DFT results

the reaction Ti(CH3)Cl* → Ti(CH3)* + Cl* on Si/Ti-terminated C54-TiSi2(131) (axes a < b < c); harmonic transition-state theory on rev-vdW-DF2 (remark: this method missed its lab check on barriers); log₁₀ of the forward rate constant kf (s⁻¹) at 200 °C: -1.0; log₁₀ of the forward rate constant kf (s⁻¹) at 300 °C: 1.4; log₁₀ of the forward rate constant kf (s⁻¹) at 400 °C: 3.1; log10 of the reverse rate constant in s⁻¹ at 300 °C, per site at unit coverages: 9.8
bare W(110), Cl atom (in Cl2Ti; bonded to Ti, and to W of the surface; one of 2 alike) of the adsorbed product of the step TiCl3* → TiCl2* + Cl* (earlier: TiCl4 dissociates at its bond to Cl), coverage 0.88 per nm²; PBEsol ΔSCF on r2SCAN+rVV10 geometries (remark: its lab check passed, but had no case like this; the product may have lower forms); Cl 2p3/2 binding energy (referenced to the Fermi level, calibrated to one measured line): 198.96 eV
reaction SiH3CH3* → CH3* + SiH3* on Ni-terminated δ-Ni2Si(100) (axes b < a < c) precovered with 13.4 Si per nm², surface cell area 1.05 nm²; rev-vdW-DF2 (remark: this method missed its lab check on clean surfaces' barriers; the surface itself rearranges; it binds differently on the clean surface; the clean surface's value is doubtful); coverage-induced shift of the transition-state energy from its clean-surface value, both relative to the gas phase: 1.98 eV
InP, P_{In}–P_{In}, charge -1, spin 1/2, about C1 symmetry, nucleus: P with 3 In at 2.54 to 2.56 Å and 1 P at 2.70 Å, 2.7 Å from the atom with the most spin; PBEsol on HSE06 geometries (remark: this charge is never the stable one; the isotropic part lacks core polarization; in a test radical the isotropic part was over 25% off the all-electron value); ³¹P isotropic hyperfine interaction a_iso: 955 MHz; dipolar ³¹P hyperfine coupling T (A∥ = A_iso + 2T): 29.5 MHz
amorphous SiO2 with 4.1 OH per nm², band of the C-C stretch of CH3 bonded to C (mixed with the rock of CH3 bonded to C; the higher in wavenumber of 2 such; 2 modes per cell) at the reacting site after the step O-H* + O-Hf(NEtMe)3* → (O)2Hf(NEtMe)2* + HNEtMe (earlier: Hf(NEtMe)4 binds at O-H and loses NEtMe as HNEtMe), 1.5 nm² cell; PBEsol (remark: not checked against measurements; one small patch, and a learned potential made the glass; the product may have lower forms; rough, from few k-points); per-cell infrared absorption intensity summed over x and y in the surface plane: 3.9 km/mol
MnCl2(10-14) slab, reaction Mn(CH3COO)2* → Mn vacancy + Mn(CH3COO)2(g) at a top Mn atom (originally bonded to 5 Cl), 1.58 nm² surface cell; rev-vdW-DF2//r2SCAN+rVV10 (remark: not checked against measurements); desorption energy of the etching product: 2.39 eV
BPSG with an atomic ratio B:P:Si = 3:2:14 (modeled as Si28B6P4O75), reaction Si-O + HCl → Si-Cl + H-O of one molecule with one Si-O bond, with the unreacted molecule near a typical 1.61 Å bond between the Si to be attacked (4 O neighbors) and the leaving O (2 Si neighbors, bond angle 147°); r2SCAN+rVV10 (remark: the glass is a bond-switching model); partial charge of the attacked silicon from Bader analysis: 3.27 e; AIM charge on the departing oxygen atom: -1.64 e; net Bader charge on the reacting molecule's Cl: -0.39 e; Bader charge q(H) of the transferred atom: 0.37 e
bare wurtzite ZnO(10-10), band of the Mo-O stretch of O bonded to Mo (one mode per cell) at the reacting site after the step MoO2Cl2 → MoO2Cl* + Cl*, 1.3 nm² cell; PBEsol (remark: not checked against measurements; the product may have lower forms; rough, from few k-points); per-cell infrared absorption intensity summed over x and y in the surface plane: 27 km/mol
oxygen vacancy with added hydrogen near the interface between HfO2 and (001) silicon, d = 6.5 Å from interface 1 (upper Si(001)/a-HfO2 interface) into amorphous HfO2; HSE06 (remark: one site in one model; one charge is only metastable; the passivant doesn't stay bonded at the defect; an unsure charge correction; its depth differs with its charge; this method missed its lab check); (+3/+1) charge transition level above the Si VBM: -0.08 eV
N2 on the hfac-covered Ru(0001) surface (1.3 hfac nm⁻²), 1.59 nm² cell, hfac: hexafluoroacetylacetonate; rev-vdW-DF2; minimum adsorbate–surface N–Ru distance: 1.98 angstrom; intramolecular N–N bond length of the adsorbed species: 1.12 angstrom
Rh-substituted CoSi2(110) (one Co replaced in the terminating Co/Si plane); r2SCAN+rVV10 on rescaled rev-vdW-DF2 geometries (remark: the same calculation in rev-vdW-DF2 missed its lab check on pure metals); reaction energy for substituting Rh for Co, consuming solid Rh and forming ferromagnetic solid Co: -1.04 eV; segregation energy E_seg with respect to the same type of site at a depth of 3.8 Å (negative if this site is favoured): -0.88 eV
an O vacancy near the interface of amorphous Al2O3 on ZnO(11-20), 5.6 Å into the ZnO from interface 2, at a site bonded to 4 Zn; HISS (remark: one site in one model; the same calculation in HSE06 missed its lab check); U_eff (q = +1): -0.51 eV
(100)-(2×1) Si0.5Ge0.5 with one F on each dimer atom, etch step (*Si)SiF3 + *Ge-F → *Si + *Ge + SiF4(g) (SiF4 leaving, with a neighbour's F; once the site has reacted with 2 F2), starting bonds around one Si of the site, in Å: r(Si–F) = 1.56, 1.59 and 1.60, r(Si–Si) = 2.34, lateral cell area 1.22 nm²; RPBE//r2SCAN+rVV10 (remark: not checked against measurements; one random arrangement of the alloy; the atom is taken from another neighbour than the equation's); ΔE to separated products, best site found: -1.13 eV
perovskite-structured GdScO3, coherent (110) layer, biaxial misfit strain um = +2%, Pnma phase, pseudo-cubic axes ordered a ≤ b; LDA (remark: the same calculation in r2SCAN+rVV10 missed its lab check; r2SCAN+rVV10 missed a lab check of how strain shifts anatase's soft mode); soft-mode wavenumber along a: 177 1/cm; soft phonon frequency for polarization along b: 177 1/cm; frequency of the soft mode polarized along c: 142 1/cm; Δε_soft/ε_ion along a: 0.27; b-axis soft-mode contribution normalized to the b-axis ionic dielectric constant: 0.27; relative contribution of the soft mode to the lattice dielectric constant along c: 0.55
clean Ir(111), ordered monolayer of the thiol C2H6S (R-SH → RS* + ½ H2, R = ethyl), molecular coverage 5.24 nm⁻², 1 per periodic cell; rev-vdW-DF2; mean number of adsorbate–substrate bonds: 3 per molecule; average adsorbate–substrate bond length d(S–Ir): 2.56 angstrom
a single Cu adatom on bare anatase TiO2(101); r2SCAN+rVV10; nearest O neighbor distance at the minimum-energy binding site: 1.87 angstrom; height above the topmost atom of the clean surface at the most stable adsorption site: 0.42 angstrom; net atomic charge from Bader analysis at the most stable site: 0.73 e; magnitude of the adatom's Hirshfeld magnetic moment (spin only) at the lowest-energy site: 0.00 Bohr magnetons
Si–O bond cleavage in Si(OH)3-OAl(OH)2(H2O) (aluminum silicate cluster model) by HF with H3O⁺ in aqueous solution, associative reaction path, 1 M etchant as a preformed complex, 3 added explicit waters; r2SCAN-D4/SMD//B3LYP-D4 (remark: this method missed its lab check; includes the metal's uptake of water; the metal may hold too few waters; forms with a further bridge, which can be much lower, were left out); product-complex free energy at 25 °C, referenced to the free reactants: -53.9 kJ/mol
the reaction Ni(Me-amd)* → Ni(CH3NC(CH3)NCH2)* + H* on Al-terminated Ni2Al3(10-11), Me-amd: N,N'-dimethylacetamidinate; harmonic transition-state theory on optB88-vdW//rev-vdW-DF2 (remark: the same calculation in rev-vdW-DF2 missed its lab check on barriers; the barrier may be too low, as DFT didn't follow the whole path); log₁₀ of the forward rate constant kf (s⁻¹) at 200 °C: 6.3; log₁₀ of the forward rate constant kf (s⁻¹) at 300 °C: 7.4; log₁₀ of the forward rate constant kf (s⁻¹) at 400 °C: 8.3; log10 of the reverse rate constant in s⁻¹ at 300 °C, per site at unit coverages: 3.9
8-formula-unit perovskite BaTiO3 cell containing 1 Zn and 2 Ta in place of Ti atoms, lowest-energy configuration found, relaxed to zero stress, space group Cm; HSE06 on r2SCAN+rVV10 geometries (remark: not checked against measurements); calculated band gap: 3.48 eV
c-ZrO2 (110) slab in vacuum (Fm-3m, 8 cation layers), with 3 adsorbed H2O per face in a 36 Å² surface unit cell; r2SCAN+rVV10 (remark: not checked against measurements; the film left that phase as it relaxed, and what it became depends on the search; some molecules are loosely bound and turn easily; sensitive to the arrangement of H); mean bond distance from O to its 3 nearest-neighbor cations at the surface where the vacuum level is higher: 2.08 angstrom; average net Bader charge of O with 3 cation neighbors at the face with the higher E_vac: -1.32 e; mean bond distance of OH attached to 1 cation on the side with the higher vacuum level: 2.02 angstrom; average partial charge (Bader) on OH attached to 1 cation on the face where the vacuum level is higher: -0.67 e; avg. bond length of OH bound to 2 cations (higher-E_vac face): 2.20 angstrom; atoms-in-molecules (AIM) charge averaged over OH species bonded to 2 cations on the face with the higher-lying vacuum level: -0.70 e
clean Cu(100), ordered monolayer of C6H6O (R-OH → RO* + ½ H2, R = phenyl), molecular coverage 5.26 nm⁻², 2 per periodic cell; r2SCAN+rVV10 on rev-vdW-DF2 geometries (remark: not checked against measurements); ΔE_rxn per molecule (vs uncoated surface + gas, negative if favourable): -0.94 eV; work function Φ of the uncoated substrate: 4.66 eV
amorphous SiBCN network in which 8% of the atoms are hydrogen (simulation cell Si28B24N54C8H10), reaction Si-N + HBr → Si-Br + H-N of one molecule with one Si-N bond, lowest obtained in a survey of bonds of the same type; rev-vdW-DF2 on r2SCAN+rVV10 geometries (remark: barely checked against measurements; the glass is a bond-switching model; this glass's gap and easiest reactions may be those of defects; probably about 0.2 eV too low, to judge by coupled cluster on molecules; the molecule may have easier ways to react; may be too high, as the bonds picked for it gave no value; the attacked bond doesn't fully break); ETS (vs. free gas + empty glass): 6.38 eV
amorphous In-Ga-Zn oxide (In:Ga:Zn = 1:2:1), Zn atom (bonded to 4 O; 3.23 Å from the defect) at interstitial H (charge +1; as a hydroxyl; nearest metals In at 2.6 Å, Zn at 2.7 Å, In at 2.8 Å, Zn at 2.9 Å and In at 3.0 Å); LAK on r2SCAN geometries (remark: such values missed their lab check; a learned potential made the glass); QCC C_Q for Zn-67: 32.6 MHz
AlN, point defect Sb_{N}, charge +2, spin 1, about Cs symmetry, nucleus: Al with 3 N at 1.83 to 1.86 Å and 1 Sb at 2.48 Å, 2.48 Å from the atom with the most spin, mean of 2 alike; DD-PBE0 on HSE06 geometries; quadrupole coupling constant CQ(²⁷Al): 17.2 MHz; Voronoi spin population of the atom: 0.100 electrons
aqueous ScCl2(H2O)-NHSc(OH)2(H2O) + H3PO4 reaction (Sc–N cleavage, ScN cluster model), explicit solvation by 3 further H2O, 1 mol dm⁻³ etchant, mechanism in which the metal first coordinates the new ligand; r2SCAN-D4/SMD//B3LYP-D4 (remark: this method missed its lab check; rough, as its top isn't a saddle; the metal has fewer neighbors than in many solids, so may react far more easily than its film; the metal may hold too few waters; ωB97M-V's barriers on metals are below measured ones; forms with a further bridge, which can be much lower, were left out); effective activation Gibbs energy at 25 °C (maximum rise above the lowest preceding minimum, reactants and off-path minima included): 67.6 kJ/mol; log10 of the per-bond transition state theory rate in s⁻¹ at 25 °C in 1 M etchant: 0.9
O transport along the (11-21)/[1-100] symmetric tilt grain boundary in hexagonal close-packed Ti; PBEsol (remark: the same calculation in r2SCAN missed its lab check); diffusion barrier of interstitial O along [1-100]: 1.93 eV; diffusion barrier of interstitial O along [11-2-6]: 1.93 eV
alpha-GaN, Tc at the Ga position, charge 0, atom: N with 3 Ga at 1.94 to 1.95 Å and 1 Tc at 2.00 Å, 2.0 Å from the defect; r2SCAN; ground-state partial charge on nitrogen from Bader analysis: -1.50 e; Bader charge difference Δq of N (defective minus pristine crystal): 0.11 e
hydroxylated (0001) surface of α-Al2O3 with a bridging OH coverage of 15.3 per nm², ordered monolayer of the aminosilane C10H16F9NSi (O-H* + R-SiMe2(NMe2) → O-SiMe2R* + HNMe2, R = 1H,1H,2H,2H-perfluorohexyl), molecular coverage 2.56 nm⁻², 2 per periodic cell; BEEF-vdW on rev-vdW-DF2 geometries (remark: not checked against measurements); ΔE_rxn per molecule (vs uncoated surface + gas, negative if favourable): -0.43 eV
diffusion of the interstitial H along the Σ7 (321)[-111] symmetric tilt grain boundary in CsCl-type RuAl; PBEsol (remark: not checked against measurements); migration energy barrier in the [-111] direction: 0.44 eV; migration energy barrier in the [1-45] direction: 0.62 eV; lowest-direction migration energy relative to bulk: 0.25 eV; migration barrier in the easiest direction minus the bulk's, plus the segregation energy: -0.18 eV
amorphous Ga-Zn-O with Ga:Zn = 2:1, H atom (neighbours Ga at 1.61 Å (which has 4 O), Zn at 1.87 Å (4 O); nearest O at 2.43 and 2.46 Å) at an O vacancy with one H 2.5 Å away (charge -1; as H on metal; the missing O was bonded to 2 Ga and 2 Zn; the metals nearest to the vacant site are Zn at 1.6 Å, Ga at 2.1 Å, Ga at 2.2 Å, Zn at 2.4 Å and Ga at 3.6 Å); LAK on r2SCAN geometries (remark: such values missed their lab check, which had only other elements; a learned potential made the glass; metals trap two of the electrons); C_Q(²H): 0.081 MHz; quadrupole asymmetry parameter η: 0.23
bare Al(111), band of the antisymmetric Al-F stretch of F bonded to two Al (one mode per cell) at the reacting site after the step MoF6 → MoF5* + F*, 1.1 nm² cell; rev-vdW-DF2 (remark: the product may have lower forms); average length of the bonds undergoing the stretching vibration: 1.922 angstrom
amorphous In-Ga-O with In:Ga = 1:1, O atom (bonded to 3 In and 1 Ga; 2.61 Å from the defect) at an O vacancy (charge +2; the missing O was bonded to 3 In and 1 Ga; nearest metals In at 2.1 Å, Ga at 2.2 Å, In at 2.3 Å, In at 2.6 Å and Ga at 3.4 Å); HSE06 on r2SCAN geometries (remark: such values missed their lab check; a learned potential made the glass); C_Q(¹⁷O): 2.48 MHz